[ωB97X-D3(BJ)] gaseous FeH2(CO)4, name: tetracarbonyldihydridoiron: maximum C–Fe–H valence angle = 172 deg, θ_H-Fe-H = 84 deg